Q: What does PBE0-D3(BJ) give for the gas-phase reaction Ir(MeCp)(cod) → IrH(cod) + cyclo[C(CH2)CHCHCHCH] (cod: 1,5-cyclooctadiene) (remark: not checked against measurements)?
A: The enthalpy of reaction at 298 K is 368.2 kJ/mol and the reaction entropy at 298 K and 1 bar is 190 J/(mol K).

Q: What does DD-PBE0 on HSE06 geometries give for a Fe-on-Hf substitution in ZrHfO4 in Pc (polar orthorhombic phase, Hf and Zr in alternate (001) planes, charge 0, spin 3, about C1 symmetry, nucleus: Zr with 7 O at 2.02 to 2.29 Å, 3.69 Å from the atom with the most spin) (remark: not checked against measurements; a lower, rearranged state exists)?
A: The e²qQ/h (⁹¹Zr) is 21.8 MHz.

Q: What does HSE06 give for a Zn-on-Al substitution in corundum (Al2O3) (charge 0, spin 1/2, about C1 symmetry, nucleus: Zn with 6 O at 1.92 to 2.12 Å, part of the defect, 2.08 Å from the atom with the most spin) (remark: the isotropic part lacks core polarization)?
A: The smallest-magnitude principal value of the ⁶⁷Zn hyperfine tensor is -28.3 MHz, the ⁶⁷Zn principal hyperfine coupling constant (intermediate in magnitude) is -73.7 MHz and the ⁶⁷Zn HFC tensor eigenvalue of greatest magnitude is -87.8 MHz.

Q: What does CCSD(T)//ωB97X-D3(BJ) give for dissociative ionization of gas-phase BCl3(OH2) by electron impact to give BCl2(OH2)⁺ + Cl + 2e⁻ (remark: not checked against measurements)?
A: The 0 K thermochemical threshold energy is 10.63 eV.

Q: What does r2SCAN with HSE06 band edges give for an Al-on-Nb substitution in B-Nb2O5 in C2/c (remark: a further charge may be stable)?
A: The most positive stable charge state is 0.00 e and the lower limit of the stable charge states is -2 e.

Q: What does r2SCAN give for Cl_i in a-In-Ga-Zn-O (In:Ga:Zn = 10:1:1) (charge -1, as a chloride ion, with Cl bonded to In at 2.68 Å, In at 2.75 Å, In at 2.82 Å) (remark: a learned potential made the glass)?
A: The maximum harmonic wavenumber ν̃_max of the defect atoms, host held fixed is 216 cm^-1 and the Bader charge q_Bader of that Cl is -0.70 e.

Task: estimate the LC-ωPBE-D3(BJ)/SMD//B3LYP-D4 result for the aqueous cleavage of the Si-F bond of SiF3-F by HO2⁻ (keeping its O-O bond) (extra explicit waters: 3, etchant: 1 M, mechanism: associative) (remark: this method missed its lab check; the change with temperature is unreliable).
Answer: log₁₀(k_TST/s⁻¹) per bond (80 °C, [etchant] = 1 M) 3.0

Q: What does ωB97M-V/SMD//B3LYP-D4 give for the first transition state in the aqueous cleavage of the Ga-As bond of Ga(OH)2(H2O)-AsH2 (a cluster model of GaAs) by H3PO4 (1 further explicit water, etchant at 1 mol/L, a path on which the metal first binds the new group; at this point: Ga-O forms)?
A: The Ga-As WBO (bond to leaving group) is 1.02, the IAO charge on the central Ga atom is 1.07 e, the IAO charge on the leaving As is -0.05 e and the Wiberg bond order of the Ga–O bond being formed is 0.10.

Q: What does r2SCAN+rVV10 give for one Y atom on free-standing nanoporous graphene with a pore made by removing one carbon hexagon, its 6 rim atoms replaced by N (at the site where it adsorbs) (remark: the spin state depends on the k-mesh)?
A: The local magnetic moment on the Y atom from Hirshfeld partitioning is 0.05 μ_B and the total magnetization is 0.46 μ_B.

Q: What does PBEsol on r2SCAN geometries give for Si migration by the vacancy mechanism in Ti2AlN in P63/mmc (on Al's site, paired with a vacancy of Al) (remark: the same calculation in r2SCAN missed its lab check)?
A: The Ea for diffusion at constant cv is 0.66 eV.

Task: estimate the HSE06 on r2SCAN geometries result for an O atom (bonded to 2 Ga; 2.78 Å from the defect) at an O vacancy holding two H (charge +2; as one H on metal and a hydroxyl; the missing O was bonded to 3 Ga; nearest metals Ga at 1.8 Å, Ga at 1.9 Å, Ga at 2.2 Å, Ga at 3.4 Å and Ga at 3.7 Å) in amorphous GaZnO_x (Ga/Zn = 5/1) (remark: such values missed their lab check; a learned potential made the glass).
Answer: ¹⁷O quadrupolar coupling constant C_Q -5.64 MHz

Task: estimate the r2SCAN+rVV10 result for lone Zr atom on a substrate-free pristine 1H-WS2 single layer (at the site where it adsorbs) (remark: this method missed its lab check).
Answer: out-of-plane distance from the center plane of the sheet 3.21 Å